Calculated properties

Q: What does r2SCAN+SOC give for a neutral Pd vacancy in SrPdSn3 (space group I4mm) (25-atom cell)?
A: The density of electronic states g(E) within roughly 0.4 eV on either side of the Fermi level is 0.333 states/eV per atom.

Q: What does HSE06+D3(BJ) give for a Te_S center (next to 1 Ta and 2 V) in S8 Ta2 V1 W1 (space group Pmm2) (1 out of 16)?
A: The total spin moment per cell is 4 μB and the largest local spin magnetic moment μ$_{spin}$ is 1.579 μB.

Task: estimate the HSEsol result for a neutral vacant Al site (5-fold site) in La$_{2}$AuZn$_{4}$Al$_{3}$ (space group P-4m2, no. 115) (periodic cell with 30 atoms).
Answer: density of electronic states g(E) within roughly 0.4 eV on either side of the Fermi level 0.429 states/eV per atom

Q: What does GGA-PBEsol give for In$_{4}$GaAs$_{3}$Sb$_{2}$(010) (space group Cm, no. 8) (thickness t = 6.6 Å)?
A: The surface energy per unit area is 0.5 J/m^2.